Calculated properties

| formula | symmetry | system | method | calculated band gap E_g [eV] |
|---|---|---|---|---|
| TaSiC₂ | P6₃mc | +2.25% equibiaxial strain in (0001) | PBEsol | 0.00 |
| chromium telluride (Cr₅Te₈) | P-3m1 | at a pressure of 2 GPa | PBEsol | 0.00 |